Simulation summary

Formula & Space group & System & Method & Remark & Result \\
\hline
In-Ga-O in the amorphous phase (In:Ga at. ratio 1:2) & - & 13 non-hydroxyl O atoms (those within 4 Å of the defect) at interstitial H (charge +1; as a hydroxyl; nearest metals Ga at 2.4 Å, Ga at 2.5 Å, In at 3.0 Å, Ga at 3.2 Å and Ga at 3.3 Å) & r2SCAN & not checked against measurements; a learned potential made the glass; includes a lasting rearrangement of the glass; without the cell's charged background, about 0.2 eV higher per unit of positive charge & mean initial-state ΔE$_{B}$(O 1s) relative to the same atoms with no defect 0.05 eV \\
Zn on Si's site near the interface of amorphous SiO2 on amorphous InGaZnO4 & - & 5.7 Å into the amorphous SiO2 from interface 2, at a site bonded to 4 O & HSE06 & one site in one model; includes a wider rearrangement of the stack; involves a charge at which the stack's own anions bond to each other; this method missed its lab check; includes rebonding & configuration-coordinate difference ΔQ between the 0 and -2 charge states 26.2 amu^½ Å \\
polar orthorhombic Hf$_{0.5}$Zr$_{0.5}$O$_{2}$(111) thin film (space group Pca2_1) with iridium (111) top and bottom electrodes shorted together & - & 6 cation planes thick, ordered alloy, fcc Ir strained to fit the film, abrupt single-domain model, polarization counted from cubic fluorite, with 1/2 O added and 1/2 H added for each outermost cation at its top interface, polarized toward the top interface & r²SCAN+rVV10 & not checked against measurements & out-of-plane internal field E$_{int}$ in the film (positive if parallel to the polarization) 4.7 MV/cm \\
Ga$_{2}$O$_{3}$(010) (β phase) with a hydroxylated surface of 5.8 terminal and 5.8 bridging OH per square nanometre & - & etch step *Ga + *OH + HBr(g) → *Ga-Br + H2O(g) (HBr turning OH into H2O), A$_{cell}$ = 1.37 nm² & r²SCAN+rVV10 & the saddle covers only a later part of the step & zero-point correction to the activation barrier (from the start of the path) 0.02 eV; change in zero-point energy from the separated reactants to the transition state 0.14 eV \\
Hf$_{0.5}$Zr$_{0.5}$O$_{2}$ (polar orthorhombic, No. 29) doped with Ga and P on 3.12% and 3.12% of the cation sites respectively & - & zero stress, single Hf$_{15}$Zr$_{15}$GaPO$_{64}$ SQS cell, homogeneous polarization switching with polar and spacer layers interchanged & PBEsol & not checked against measurements & energy of the switched state referenced to the as-built state, dopants staying on the same sites -8.7 meV per formula unit; half of the polarisation reversal 2P_s along the c-axis 45.2 μC/cm² \\
hydroxylated ($\bar{1}$11) facet of m-ZrO$_{2}$ bearing 2.3 terminal and 2.3 bridging OH groups plus 2.3 adsorbed H$_{2}$O per nm² & - & C atom (in C9H24HfN3; bonded to 3 H and N; one of 3 alike) of the adsorbed product of the step O-H* + Hf(NEtMe)4 → O-Hf(NEtMe)3* + HNEtMe, adsorbate coverage of 0.75 per nm² & r²SCAN on r²SCAN+rVV10 geometries & the product may have lower forms & Bader effective charge of carbon in the ground state 0.38 e; Bader charge on C in the core-hole state, including the charge of the hole -0.77 e; core-hole-induced increase in the adsorbate's Bader electron count (overestimates CT) 0.13; difference between the highest and lowest initial-state C 1s shifts of like atoms 0.27 eV \\
α-cristobalite SiO$_{2}$(101) slab bearing 4.9 single silanols (≡Si-OH) per square nanometer of surface & - & band of the O-H stretch of hydrogen-bonded OH bonded to Si (the higher in wavenumber of 2 such; one mode per cell) at the reacting site after the step O-H* + RuCpEt(CO)2 → O-Ru(C5H5)(CO)2* + C2H6, 1.6 nm² per periodic cell & PBEsol & the product may have lower forms & mean bond length ⟨r⟩ of the stretching bonds 0.990 Å \\
TS(Ru(CH$_{2}$CHCH$_{2}$)$_{2}$ + CH$_{4}$ → RuH(CH$_{2}$CHCH$_{2}$)$_{2}$(CH$_{3}$), gas-phase oxidative addition) & - & step 2 of 2 on the singlet surface & ωB97X-D3(BJ) & - & modulus of the imaginary frequency ω‡ 697 cm-1; net Hirshfeld charge on the first reactant moiety 0.10 e \\
non-crystalline In–Ga–Zn oxide with [In]:[Ga]:[Zn] = 1:1:2 & - & O atom (bonded to 2 Ga and 1 Zn; 2.77 Å from the defect) at an O vacancy (charge 0; the missing O was bonded to 2 Ga and 1 Zn; nearest metals Ga at 1.5 Å, Ga at 1.7 Å, Zn at 2.0 Å, Zn at 3.5 Å and Ga at 3.6 Å) & r2SCAN & not checked against measurements; a learned potential made the glass; with the core hole its sign may differ & O 1s binding energy shift in the initial-state approximation, relative to the O mean in the pristine film 0.33 eV; O 1s binding energy shift in the initial-state approximation, relative to the same atom without the defect -0.08 eV \\
reaction Ni(CH2CHCH2)(Cp)* + H* → Ni(Cp)* + CH3CHCH2* on Ni-terminated δ-Ni2Si(100) (axes b < a < c) & - & - & harmonic transition-state theory on optB88-vdW//rev-vdW-DF2 & the same calculation in rev-vdW-DF2 missed its lab check on barriers; an adsorbate's ring lies on the surface, and has nearly left its metal; only an estimate, as no saddle converged & log₁₀(k$_{1}$/s⁻¹), forward step, per site with θ = 1 for each adsorbed reactant, T = 200 °C 6.1; log₁₀(k$_{1}$/s⁻¹), forward step, per site with θ = 1 for each adsorbed reactant, T = 300 °C 7.4; log₁₀(k$_{1}$/s⁻¹), forward step, per site with θ = 1 for each adsorbed reactant, T = 400 °C 8.3 \\
YAl3N4 & Cm & Re on Al's site, an ordered alloy, on the 2a site with 4 N neighbours at a mean 1.96 Å & HSE06 & a charge may not be stable & emission bandwidth at 300 K for hole capture by a center of charge +1 0.66 eV \\
the reaction SiCl3OCH(CH2N(CH3)2)(CH3)* → SiCl2OCH(CH2N(CH3)2)(CH3)* + Cl* on Ni/Si-terminated NiSi(010) (axes b < a < c) & - & - & RPBE//rev-vdW-DF2 & the surface itself rearranges; it probably has a faster way to split; may include a sideways shift of the top layer, which this method favours; DFT didn't follow the whole path & activation barrier relative to the adsorbed reactant 1.04 eV \\
CuLaP$_{2}$S$_{6}$ (monolayer, CuInP$_{2}$S$_{6}$-type) & - & relaxed from a polar starting point, downward polarization & r²SCAN+rVV10 & not checked against measurements; another form is lower than the polar one & valence band maximum at the Γ point with respect to the top-surface vacuum level -6.271 eV; CBM at K vs. vacuum (top surface) -4.013 eV \\
non-crystalline In–Ga–Zn oxide with [In]:[Ga]:[Zn] = 10:1:1 & - & O atom (bonded to 4 In; 2.48 Å from the defect) at an O vacancy (charge 0; the missing O was bonded to 4 In; nearest metals In at 1.4 Å, In at 2.1 Å, In at 2.2 Å, In at 2.5 Å and In at 3.8 Å) & r2SCAN & not checked against measurements; a learned potential made the glass; it may ionize in a larger cell; with the core hole its sign may differ & O 1s binding energy shift in the initial-state approximation, relative to the O mean in the pristine film 0.53 eV; O 1s binding energy shift in the initial-state approximation, relative to the same atom without the defect 0.29 eV \\
alpha-gallium nitride & - & (Sc$_{\mathrm{Ga}}$–V$_{\mathrm{N}}$) defect complex, ground-state structure at each charge state q & DD-r²SCAN & not checked against measurements & P$_{min}$ (q = +1, E$_{F}$ at VBM), lowest principal value of the elastic dipole tensor P$_{ij}$ (P > 0 for expansion) -1.1 eV; P$_{2}$ (principal elastic dipole components ordered P$_{1}$ ≤ P$_{2}$ ≤ P$_{3}$, positive = expansive), q = +1, E$_{F}$ = E$_{VBM}$ 4.4 eV; maximum principal elastic dipole, charge +1, E$_{F}$ − E$_{VBM}$ = 0 (positive for expansion) 8.4 eV \\
Ta5N6 & P63/mcm & interstitial Mn & optB86b-vdW on r²SCAN geometries & not checked against measurements; a structure wasn't relaxed in its final electronic state; the lone guest isn't fully relaxed & solution energy of Mn relative to bulk Mn 1.95 eV \\
the reaction W(CH3)6* + H* → W(CH3)5* + CH4* on W(110) & - & - & rev-vdW-DF2 & this method puts whole depositions too far uphill & ΔE of reaction with adsorbates at infinite separation -3.40 eV \\
H loss from adsorbed CH$_{2}$ to give CH* and H* on the Al/Rh termination of RhAl(110) after preadsorption of 5.9 Al(CH$_{3}$)/nm² & - & slab cell with a surface area of 1.01 nm² & r²SCAN+rVV10//rev-vdW-DF2 & the same calculation in rev-vdW-DF2 missed its lab check on clean surfaces' barriers; an adsorbed state may be short-lived; the surface itself rearranges; only an estimate, as no saddle converged & E$_{a}$,rev (from separately adsorbed products) 1.08 eV \\
tantalum disilicide & P6$_{2}$22 & free-standing (0001) nanofilm (thickness 0.22 nm), 1 monolayer & RPBE on rescaled r²SCAN geometries & the relaxation wasn't fully converged & density of states at the Fermi level 1.23 states/(eV atom) \\
CH$_{3}$N(CH$_{3}$)CH$_{2}$CH$_{2}$_ads → CH$_{3}$N(CH$_{3}$)CHCH$_{2}$_ads + H_ads on aluminum-terminated Ni$_{2}$Al$_{3}$(10$\bar{1}$1) & - & - & harmonic transition-state theory on optB88-vdW//rev-vdW-DF2 & the same calculation in rev-vdW-DF2 missed its lab check on barriers; the barrier may be too low, as DFT didn't follow the whole path & log10(k$_{f}$/s⁻¹) at 200 °C 1.9; log10(k$_{f}$/s⁻¹) at 300 °C 4.2; log10(k$_{f}$/s⁻¹) at 400 °C 5.7; base-10 logarithm of the per-site reverse rate constant in s⁻¹ at 300 °C and unit coverages 1.7 \\
missing O atom with H added, near the boundary of amorphous HfO$_{2}$ on amorphous SiO$_{2}$ & - & within non-crystalline HfO$_{2}$, 2.0 Å from interface no. 1 & HISS & one site in one model; the defect moves or rebonds away from this site; a lower structure may be missing; not checked against measurements & binding energy of H relative to a free H atom (positive if bound), Fermi level at midgap of amorphous HfO$_{2}$ 2.10 eV \\
germanium (001) (clean, 2x1 reconstruction) & - & band of the rock of BH2 bonded to two Ge (mixed with the bend of GeH bonded to B and two Ge; one mode per cell) at the reacting site after the step BH3(g) → BH2* + H* (at the two atoms of one dimer (bare Ge and bare Ge)), 2.6 nm² per periodic cell & PBEsol & not checked against measurements; other bonds also changed, which the equation doesn't show; the product may have lower forms & out-of-plane IR intensity per cell 0.0 km/mol \\
wurtzite aluminum nitride & - & (Sc$_{\mathrm{Al}}$–Zr$_{\mathrm{Al}}$) defect complex, charge 0, spin 1/2, about C1 symmetry, nucleus: Zr with 4 N at 2.04 to 2.12 Å, part of the defect and with the most spin & r²SCAN on HSE06 geometries & hardly checked against measurements for such a metal; the orbital term is left out, and may be large; the isotropic part lacks core polarization; in a test radical the isotropic part was over 25% off the all-electron value & axial hyperfine parameter b of ⁹¹Zr (defined by A∥ = a + 2b) -26.1 MHz \\
bare CoSi$_{2}$(111) slab whose topmost trilayer is Si–Co–Si & - & Ti atom (bonded to 4 I, and to Co and 3 Si of the surface) of intact adsorbed TiI4, adsorbate coverage of 0.91 per nm² & r²SCAN on r²SCAN+rVV10 geometries & partly dissociated, with a bond stretched by over 18%; at best metastable, as a reacted form is lower & Bader effective charge of titanium in the ground state 1.52 e; Bader charge on Ti in the core-hole state, including the charge of the hole 1.13 e; core-hole-induced increase in the adsorbate's Bader electron count (overestimates CT) 1.23 \\
β-Si3N4(0001) with 6.0 NH2 and 6.0 NH per nm² & - & C atom (in C5H4F3O2, which has no bond to the surface; bonded to O and 2 C; one of 2 alike) of reacted trifluoroacetylacetone (enol) (split into C5H4F3O2 (with no bond to the surface) and H (on N)), coverage 0.67 per nm² & r²SCAN ΔSCF on r²SCAN+rVV10 geometries & not checked against measurements; other products may be lower & core-level C 1s binding-energy shift (relative to C bonded to O and 2 C in gaseous Htfac, C-O 1.24 Å, C-C 1.41 to 1.54 Å) -2.83 eV; initial-state part of the C 1s shift (relative to C bonded to O and 2 C in gaseous Htfac, C-O 1.24 Å, C-C 1.41 to 1.54 Å) -1.81 eV; final-state (screening) part of the C 1s shift (relative to C bonded to O and 2 C in gaseous Htfac, C-O 1.24 Å, C-C 1.41 to 1.54 Å) -1.02 eV \\
h-boron nitride & P6$_{3}$/mmc & (B$_{\mathrm{N}}$–Si$_{\mathrm{B}}$) defect complex, at the measured lattice, charge 0, spin 1/2, about Cs symmetry, nucleus: N with 3 B at 1.43 to 1.46 Å, 2.73 Å from the atom with the most spin, mean of 2 alike & PBEsol on HSE06 geometries & - & ¹⁴N isotropic hyperfine coupling constant -0.42 MHz; ¹⁴N anisotropic hyperfine constant b (A∥ = a + 2b) 0.92 MHz; e²Qq/h (¹⁴N) 0.46 MHz; Voronoi spin population of the atom 0.017 electrons \\
an isolated pair of neutral Sc and La atoms & - & lowest electronic state found, head-on collision, by centre-of-mass energy & scalar-relativistic CCSD(T) & not checked against measurements & minimum approach distance at an energy of 3000 eV 0.4292 Å \\
rutile (titanium dioxide) & - & Ag$_{\mathrm{Ti}}$, charge 0, spin 1/2, about D2h symmetry, nucleus: Ti with 6 O at 1.92 to 2.02 Å, 2.97 Å from the atom with the most spin, mean of 2 alike & HSE06 & not checked against measurements; this charge is never the stable one & ⁴⁷Ti quadrupolar coupling constant -23.7 MHz; asymmetry parameter η 0.80 \\
dissociation of adsorbed SiH$_{3}$Cl into adsorbed SiH$_{2}$Cl and adsorbed H on the Si-terminated (011) surface of PtSi (b < a < c setting) precovered with 17.7 Pt per nm² & - & slab cell with a surface area of 1.58 nm² & harmonic transition-state theory on RPBE//rev-vdW-DF2 & the path may rise further; only an estimate, as no saddle converged; further bonds break past the saddle & log10 of the reaction probability per incident gas molecule at 300 °C -5.1 \\
α-tin monoxide & - & Cr$_{\mathrm{i}}$ & DD-RSH-CAM & this charge state isn't settled & shortest Cr–O separation, defect charge +2 1.95 Å \\
alpha-Al2O3 & R-3c & Sc on Al's site, net spin 0 μB at charge 0 and 1 μB at charge -1 & DD-r²SCAN + one-dimensional multiphonon theory with HSE06 coupling & such values missed their lab check badly, and real capture can be far faster & direct multiphonon electron capture cross-section at 300 K, charge state 0 1.8e-14 cm² \\
gallium antimonide & F$\bar{4}$3m & [100] tensile test at a constant confining pressure of 4 GPa, other stresses relaxed, stress and strain measured from the hydrostatically compressed state & r2SCAN & - & true stress at 1% elongation 0.70 GPa; true stress at 2.5% elongation 1.77 GPa; true stress at 5% elongation 3.66 GPa; true stress at 7.5% elongation 5.62 GPa; true stress at 10% elongation 7.60 GPa; true stress at 12.5% elongation 9.50 GPa \\